First-principles data

- Cs2RuCl5Br (No. 107), +1.5% uniaxial strain along [100], other dimensions held: PBEsol+DMFT maximum PM-phase persistent d-shell moment 1.759 μB, max. instantaneous d moment 2.138 μB
- RuO2 (P42/mnm): PBEsol+DMFT maximum PM-phase persistent d-shell moment 0.674 μB, max. instantaneous d moment 1.670 μB, quasi-particle mass in units of the bare band mass 1.692
- ZrMo3S5Te3 (P3m1): PBEsol+DMFT maximum PM-phase persistent d-shell moment 0.074 μB, max. instantaneous d moment 1.765 μB, quasi-particle mass in units of the bare band mass 1.017
- Ru3Ga (No. 225): PBEsol+DMFT maximum PM-phase persistent d-shell moment 0.864 μB, max. instantaneous d moment 1.766 μB, quasi-particle mass in units of the bare band mass 1.922
- YCuO3 (R-3c): PBEsol+DMFT maximum PM-phase persistent d-shell moment 0.129 μB, max. instantaneous d moment 0.949 μB, quasi-particle mass in units of the bare band mass 1.346
- Sr3NiN3 (Cmcm): PBEsol+DMFT maximum PM-phase persistent d-shell moment 0.265 μB, max. instantaneous d moment 1.031 μB, quasi-particle mass in units of the bare band mass 1.348
- Zr3PtNiZnAl3 (No. 174): PBEsol+DMFT maximum PM-phase persistent d-shell moment 0.018 μB, max. instantaneous d moment 1.007 μB, quasi-particle mass in units of the bare band mass 1.016
- NaAgMnTe2 (No. 8), at 1.5 GPa: PBEsol+DMFT maximum PM-phase persistent d-shell moment 4.799 μB, max. instantaneous d moment 4.820 μB
- MnRuPtGa (No. 160): PBEsol+DMFT maximum PM-phase persistent d-shell moment 3.698 μB, max. instantaneous d moment 3.840 μB
- Ni5GaP (No. 123): PBEsol+DMFT maximum PM-phase persistent d-shell moment 0.043 μB, max. instantaneous d moment 0.994 μB, quasi-particle mass in units of the bare band mass 1.326
- NbCo4Pt (F-43m), +3% biaxial strain in the (001) plane, other dimensions held: PBEsol+DMFT maximum PM-phase persistent d-shell moment 0.683 μB, max. instantaneous d moment 1.749 μB, quasi-particle mass in units of the bare band mass 1.964
- Fe3Ni (P63/mmc), at 8 GPa: PBEsol+DMFT maximum PM-phase persistent d-shell moment 0.881 μB, max. instantaneous d moment 1.975 μB, quasi-particle mass in units of the bare band mass 2.163
- Ta2RuCo3Ni2 (No. 65): PBEsol+DMFT maximum PM-phase persistent d-shell moment 0.355 μB, max. instantaneous d moment 1.475 μB, quasi-particle mass in units of the bare band mass 1.588
- Ru6Cd5P (No. 71), at 20 GPa: PBEsol+DMFT maximum PM-phase persistent d-shell moment 0.352 μB, max. instantaneous d moment 1.528 μB, quasi-particle mass in units of the bare band mass 1.331
- MnZr3O8 (No. 166): PBEsol+DMFT maximum PM-phase persistent d-shell moment 3.079 μB, max. instantaneous d moment 3.268 μB
- L12 FePd3 (No. 221), -0.8% uniaxial strain along [110]: PBEsol+DMFT maximum PM-phase persistent d-shell moment 2.974 μB, max. instantaneous d moment 3.084 μB
- Pt5Ni4Co (No. 123), +1.8% shear strain between [110] and [001]: PBEsol+DMFT maximum PM-phase persistent d-shell moment 1.220 μB, max. instantaneous d moment 1.772 μB, quasi-particle mass in units of the bare band mass 1.916
- CsCl-type VRu: PBEsol+DMFT maximum PM-phase persistent d-shell moment 0.440 μB, max. instantaneous d moment 1.890 μB, quasi-particle mass in units of the bare band mass 1.380
- Hf2VS2Se4 (No. 164), +1.6% uniaxial strain along [0001], other dimensions held: PBEsol+DMFT maximum PM-phase persistent d-shell moment 0.997 μB, max. instantaneous d moment 1.992 μB, quasi-particle mass in units of the bare band mass 1.972
- HfRuGe (No. 187): PBEsol+DMFT maximum PM-phase persistent d-shell moment 0.012 μB, max. instantaneous d moment 1.473 μB, quasi-particle mass in units of the bare band mass 1.060
- NbFeIrNi (No. 47), -4.5% biaxial strain in the (001) plane, other dimensions held: PBEsol+DMFT maximum PM-phase persistent d-shell moment 0.601 μB, max. instantaneous d moment 1.818 μB, quasi-particle mass in units of the bare band mass 1.647
- CoIrNi2Cu2 (No. 12), on the lattice of CoIrPt2Cu2: PBEsol+DMFT maximum PM-phase persistent d-shell moment 1.629 μB, max. instantaneous d moment 1.885 μB
- Zr6PdSe2 (No. 189), at 5 GPa: PBEsol+DMFT maximum PM-phase persistent d-shell moment 0.032 μB, max. instantaneous d moment 0.898 μB, quasi-particle mass in units of the bare band mass 1.003
- RhCo3Ni2Al6 (I4/mmm): PBEsol+DMFT maximum PM-phase persistent d-shell moment 0.310 μB, max. instantaneous d moment 1.350 μB, quasi-particle mass in units of the bare band mass 1.422
- CoNi2Cd (No. 123): PBEsol+DMFT maximum PM-phase persistent d-shell moment 1.367 μB, max. instantaneous d moment 1.768 μB, quasi-particle mass in units of the bare band mass 3.630
- BaRuPtO6 (No. 163): PBEsol+DMFT maximum PM-phase persistent d-shell moment 1.616 μB, max. instantaneous d moment 2.191 μB
- FeCo3Ni (No. 11): PBEsol+DMFT maximum PM-phase persistent d-shell moment 2.102 μB, max. instantaneous d moment 2.530 μB
- MoAl2 (No. 139): PBEsol+DMFT maximum PM-phase persistent d-shell moment 0.311 μB, max. instantaneous d moment 1.787 μB, quasi-particle mass in units of the bare band mass 1.165
- AuCuFe2O4 (No. 187), +1.2% biaxial strain in the (0001) plane: PBEsol+DMFT maximum PM-phase persistent d-shell moment 4.752 μB, max. instantaneous d moment 4.775 μB
- PtNi7 (No. 65), +2.4% biaxial strain in the (001) plane: PBEsol+DMFT maximum PM-phase persistent d-shell moment 0.348 μB, max. instantaneous d moment 1.048 μB, quasi-particle mass in units of the bare band mass 2.192
- HfNb3O8 (No. 166), +2% biaxial strain in the (0001) plane, other dimensions held: PBEsol+DMFT maximum PM-phase persistent d-shell moment 0.811 μB, max. instantaneous d moment 1.522 μB, quasi-particle mass in units of the bare band mass 2.445
- ScMnC2 (P4/nmm): PBEsol+DMFT maximum PM-phase persistent d-shell moment 0.894 μB, max. instantaneous d moment 2.094 μB, quasi-particle mass in units of the bare band mass 2.041